Simulation summary

Q: What does LAK on r²SCAN geometries give for a Zn atom (bonded to 4 O; 3.25 Å from the defect) at interstitial H (charge -1; as H on metal; nearest metals Zn at 1.6 Å, Zn at 1.8 Å, Zn at 2.2 Å, Zn at 3.3 Å and Zn at 3.3 Å) in amorphous In-Zn oxide (In:Zn = 1:5) (remark: such values missed their lab check; a learned potential made the glass; usually not the lowest form at this charge; includes a lasting rearrangement of the glass)?
A: The ⁶⁷Zn NQCC (C_Q) is -15.5 MHz.

Task: estimate the HSE06 on r²SCAN geometries result for a Zn atom (bonded to 5 O; 2.69 Å from the defect) at an O vacancy (charge 0; the missing O was bonded to 2 Ga and 1 Zn; nearest metals Ga at 1.2 Å, Ga at 1.7 Å, Zn at 2.7 Å, Ga at 3.1 Å and Zn at 3.3 Å) in amorphous Ga-Zn oxide (Ga:Zn = 1:1) (remark: such values missed their lab check; a learned potential made the glass).
Answer: ⁶⁷Zn NQCC (C_Q) -30.5 MHz

Q: What does r²SCAN give for a Zn atom (bonded to 4 O and 1 H; to 4 O without the defect; 1.90 Å from the defect) at interstitial H (charge -1; as H on metal; nearest metals In at 1.8 Å, Zn at 1.9 Å, Ga at 2.7 Å, Zn at 2.8 Å and In at 3.6 Å) in amorphous In-Ga-Zn oxide (In:Ga:Zn = 2:1:2) (remark: such values missed their lab check; a learned potential made the glass; usually not the lowest form at this charge; includes a lasting rearrangement of the glass)?
A: The ⁶⁷Zn NQCC (C_Q) is 28.3 MHz and the quadrupolar asymmetry is 0.60.

Task: estimate the LAK on r²SCAN geometries result for a Zn atom (bonded to 4 O; 3.59 Å from the defect) at an O vacancy holding one H (charge +1; as H on metal; the missing O was bonded to 1 In, 1 Ga and 1 Zn; nearest metals Zn at 1.8 Å, In at 2.0 Å, Ga at 2.5 Å, Ga at 3.3 Å and In at 3.7 Å) in non-crystalline InGaZnO₄ formed by cooling at 3 kelvin per picosecond (remark: such values missed their lab check; a learned potential made the glass).
Answer: ⁶⁷Zn NQCC (C_Q) 22.8 MHz

Q: What does HSE06 on r²SCAN geometries give for a Zn atom (bonded to 4 O; to 5 O without the defect; 3.85 Å from the defect) at interstitial H (charge +1; as a hydroxyl; nearest metals Zn at 2.4 Å, Zn at 2.5 Å, Zn at 2.5 Å, Zn at 2.6 Å and Zn at 2.8 Å) in amorphous oxide of Ga and Zn in the atomic ratio 1:5 (remark: such values missed their lab check; a learned potential made the glass; includes a lasting rearrangement of the glass)?
A: The ⁶⁷Zn NQCC (C_Q) is -15.6 MHz.

Q: What does r²SCAN with semicore states give for a Zn atom (bonded to 4 O at 1.95 to 2.12 Å) in amorphous oxide of Ga and Zn in the atomic ratio 1:2 (quenched structure 4, no defects) (remark: such values missed their lab check; a learned potential made the glass)?
A: The ⁶⁷Zn NQCC (C_Q) is 31.4 MHz.

Q: What does LAK on r²SCAN geometries give for a Zn atom (bonded to 5 O; 3.78 Å from the defect) at an O vacancy holding one H (charge +1; as H on metal; the missing O was bonded to 2 In and 2 Zn; nearest metals Zn at 2.0 Å, In at 2.1 Å, Zn at 2.1 Å, In at 2.5 Å and Zn at 2.9 Å) in amorphous In-Zn oxide (In:Zn = 1:2) (remark: such values missed their lab check; a learned potential made the glass)?
A: The ⁶⁷Zn NQCC (C_Q) is 18.6 MHz.

Task: estimate the HSE06 on r²SCAN geometries result for a Zn atom (bonded to 5 O; 3.73 Å from the defect) at an O vacancy (charge +2; the missing O was bonded to 1 In, 1 Ga and 1 Zn; nearest metals Ga at 2.4 Å, Zn at 2.6 Å, In at 2.6 Å, Ga at 2.8 Å and Ga at 2.9 Å) in amorphous In-Ga-Zn-O (In:Ga:Zn = 1:4:1) (remark: such values missed their lab check; a learned potential made the glass).
Answer: ⁶⁷Zn NQCC (C_Q) -23.2 MHz

Task: estimate the r²SCAN with semicore states result for a Zn atom (bonded to 5 O at 1.94 to 2.50 Å) in amorphous In-Ga-Zn oxide (In:Ga:Zn = 2:1:3) (defect-free, quenched sample 4) (remark: such values missed their lab check; a learned potential made the glass; the sign means little, as η is near 1).
Answer: ⁶⁷Zn NQCC (C_Q) -19.3 MHz

Q: What does LAK on r²SCAN geometries give for a Zn atom (bonded to 4 O; 3.44 Å from the defect) at an O vacancy (charge 0; the missing O was bonded to 2 Ga and 1 Zn; nearest metals Ga at 1.6 Å, Zn at 1.8 Å, Ga at 2.3 Å, Ga at 2.5 Å and Zn at 3.4 Å) in amorphous oxide of Ga and Zn in the atomic ratio 2:1 (remark: such values missed their lab check; a learned potential made the glass)?
A: The ⁶⁷Zn NQCC (C_Q) is -24.4 MHz.

Q: What does HSE06 on r²SCAN geometries give for a Zn atom (bonded to 4 O and 1 H; to 4 O without the defect; 2.03 Å from the defect) at interstitial H (charge -1; as H on metal; nearest metals Zn at 2.0 Å, In at 2.0 Å, Zn at 2.0 Å, Zn at 2.3 Å and Zn at 3.1 Å) in amorphous oxide of In and Zn in the atomic ratio 2:1 (remark: such values missed their lab check; a learned potential made the glass; it may ionize in a larger cell; usually not the lowest form at this charge)?
A: The ⁶⁷Zn NQCC (C_Q) is 27.0 MHz.

Task: estimate the r²SCAN result for a Zn atom (neighbours O at 1.93, 2.00 and 2.05 Å; H at 1.66 Å; nearest metal Zn at 2.92 Å; 1.66 Å from the defect) at an O vacancy holding two H (charge 0; as two H on metals; the missing O was bonded to 4 Zn; nearest metals Zn at 1.8 Å, Zn at 2.1 Å, Zn at 2.4 Å, Zn at 2.8 Å and Ga at 3.4 Å) in amorphous In-Ga-Zn oxide (In:Ga:Zn = 1:3:6) (remark: such values missed their lab check; a learned potential made the glass).
Answer: ⁶⁷Zn NQCC (C_Q) -13.1 MHz and quadrupolar asymmetry 0.40

Q: What does HSE06 on r²SCAN geometries give for a Zn atom (bonded to 3 O; 3.88 Å from the defect) at an O vacancy holding one H (charge -1; as H on metal; the missing O was bonded to 2 In, 1 Ga and 1 Zn; nearest metals Ga at 1.8 Å, In at 2.1 Å, In at 2.2 Å, Zn at 2.2 Å and In at 3.5 Å) in amorphous In-Ga-Zn-O (In:Ga:Zn = 5:1:3) (remark: such values missed their lab check; a learned potential made the glass; it may ionize in a larger cell; metals trap two of the electrons, and in HSE06 such forms are almost never as stable as charge +1)?
A: The ⁶⁷Zn NQCC (C_Q) is 56.6 MHz.

Q: What does r²SCAN with semicore states give for a Zn atom (bonded to 5 O at 1.96 to 2.13 Å) in amorphous oxide of In and Zn in the atomic ratio 1:3 (quenched structure 7, no defects) (remark: such values missed their lab check; a learned potential made the glass; the sign means little, as η is near 1)?
A: The ⁶⁷Zn NQCC (C_Q) is 10.0 MHz.

Q: What does LAK on r²SCAN geometries give for a Zn atom (bonded to 4 O at 1.96 to 2.00 Å) (the lower in coupling of 2 such) in amorphous oxide of In and Zn in the atomic ratio 1:1 (quenched structure 6, no defects) (remark: such values missed their lab check; a learned potential made the glass)?
A: The ⁶⁷Zn NQCC (C_Q) is 19.5 MHz.

Q: What does LAK on r²SCAN geometries give for a Zn atom (bonded to 4 O at 1.89 to 2.23 Å) in amorphous In-Ga-Zn-O (In:Ga:Zn = 1:2:1) (quenched structure 6, no defects) (remark: such values missed their lab check; a learned potential made the glass)?
A: The ⁶⁷Zn NQCC (C_Q) is 27.9 MHz.

Q: What does LAK on r²SCAN geometries give for a Zn atom (with a share of the trapped electrons; neighbours O at 1.98, 2.04 and 2.13 Å; nearest metal Ga at 2.56 Å; 1.64 Å from the defect) at an O vacancy with one H 2.1 Å away (charge -1; as H on metal; the missing O was bonded to 1 Ga and 2 Zn; the metals nearest to the vacant site are Ga at 1.5 Å, Zn at 1.6 Å, Zn at 1.9 Å, Ga at 3.3 Å and Zn at 3.4 Å) in amorphous In-Ga-Zn-O (In:Ga:Zn = 1:1:4) (remark: such values missed their lab check; a learned potential made the glass; it may ionize in a larger cell; metals trap two of the electrons, and in HSE06 such forms are almost never as stable as charge +1)?
A: The ⁶⁷Zn NQCC (C_Q) is -19.4 MHz and the quadrupolar asymmetry is 0.79.

Task: estimate the LAK on r²SCAN geometries result for a Zn atom (bonded to 4 O; 2.84 Å from the defect) at interstitial H (charge +1; as a hydroxyl; nearest metals Ga at 2.5 Å, Ga at 2.6 Å, Ga at 2.6 Å, Zn at 2.7 Å and In at 2.8 Å) in amorphous In-Ga-Zn-O (In:Ga:Zn = 2:3:1) (remark: such values missed their lab check; a learned potential made the glass).
Answer: ⁶⁷Zn NQCC (C_Q) 18.3 MHz

Task: estimate the HSE06 on r²SCAN geometries result for a Zn atom (bonded to 3 O and 1 H; to 4 O without the defect; 1.81 Å from the defect) at an O vacancy holding one H (charge -1; as H on metal; the missing O was bonded to 2 In and 2 Zn; nearest metals Zn at 1.8 Å, Zn at 1.9 Å, In at 2.1 Å, In at 2.6 Å and Zn at 3.7 Å) in amorphous In-Ga-Zn-O (In:Ga:Zn = 3:1:1) (remark: such values missed their lab check; a learned potential made the glass; it may ionize in a larger cell; metals trap two of the electrons, and in HSE06 such forms are almost never as stable as charge +1).
Answer: ⁶⁷Zn NQCC (C_Q) 28.4 MHz

Q: What does r²SCAN with semicore states give for a Zn atom (bonded to 4 O at 1.90 to 2.07 Å) in amorphous In-Ga-Zn oxide (In:Ga:Zn = 1:1:2) (defect-free, quenched sample 7) (remark: such values missed their lab check; a learned potential made the glass)?
A: The ⁶⁷Zn NQCC (C_Q) is 32.7 MHz.

Q: What does LAK on r²SCAN geometries give for a Zn atom (bonded to 5 O; 2.43 Å from the defect) at interstitial H (charge -1; as a hydroxyl; nearest metals Ga at 2.4 Å, Zn at 2.4 Å, In at 2.7 Å, Ga at 3.0 Å and Ga at 3.0 Å) in amorphous In-Ga-Zn-O (In:Ga:Zn = 1:3:2) (remark: such values missed their lab check; a learned potential made the glass; metals trap two of the electrons, and in HSE06 such forms are almost never as stable as charge +1)?
A: The ⁶⁷Zn NQCC (C_Q) is 16.0 MHz.